{"formula": "magnesia (MgO)", "case": "rhenium substituting for magnesium, spin-polarized, total moment 1 μB at charge state 0 and 0 μB at charge state -1", "xc": "HISS", "remark": "such values missed their lab check", "vertical optical emission energy, conduction band to defect, charge 0 before capture [eV]": 0.24, "vertical photoionization energy for electron emission from charge state -1 [eV]": 2.72, "Eem^vert (h⁺ capture, initial q = -1) [eV]": 5.09, "vertical optical transition energy for hole ionization at q = 0 [eV]": 7.57}
{"formula": "HfSiO4", "sg": "I41/amd", "case": "Ti on Hf's site, charge +1, spin 1/2, about C1 symmetry, nucleus: O with 1 Si at 1.61 Å and 2 Hf at 2.11 to 2.26 Å, 2.62 Å from the atom with the most spin", "xc": "r²SCAN on HSE06 geometries", "remark": "in a test radical the isotropic part was over 25% off the all-electron value", "¹⁷O Fermi contact term [MHz]": -4.11, "anisotropic ¹⁷O hyperfine coupling constant b (A∥ = a + 2b) [MHz]": -8.06}
{"formula": "gallium antimonide (GaSb)", "case": "chromium substituting for gallium, lowest-energy configuration for each charge state", "xc": "r2SCAN", "remark": "not checked against measurements", "relaxation volume ΔV_rel of the -1 charge state, Fermi energy at the valence band edge [Å^3]": 2.5, "relaxation volume for q = -1, EF at the CBM [Å^3]": -20.1, "min. slope of formation energy vs. (001) biaxial tensile strain across orientational variants of the defect, q = -1, EF = VBM [meV/%]": -68, "(dE_f/dε_∥)_max over orientations, (001) biaxial strain, tension positive, q = -1, EF = E_VBM [meV/%]": 19, "strain derivative of the defect formation energy for uniaxial stress along [110] (tensile strain positive), charge state -1, EF at the VBM, minimum over defect orientations [meV/%]": -33, "formation energy change per unit tensile strain under [110] uniaxial stress, highest value over orientations, q = -1, EF at the valence band maximum [meV/%]": 9}
{"formula": "amorphous In-Ga-Zn oxide (In:Ga:Zn = 1:1:2)", "case": "O atom (neighbours Zn at 1.98 Å (which has 4 O), Zn at 2.07 Å (4 O), In at 2.14 Å (6 O), In at 2.24 Å (5 O)), defect-free, quenched sample 6, 1 eV broadening, energy scale calibrated to ZnO's measured peak", "xc": "r²SCAN with a full core hole", "remark": "not checked against measurements; a learned potential made the glass", "O K-edge XANES peak height (absolute cross section, peak 1 of 4) [Mb]": 0.86, "X-ray absorption cross-section σ at the 2nd of 4 O K-edge peaks [Mb]": 0.99, "O K-edge XANES intensity at the top of peak 3 of 4 (as a cross section) [Mb]": 0.31, "photoabsorption cross-section σ at O K-edge peak 4 of 4 [Mb]": 0.41}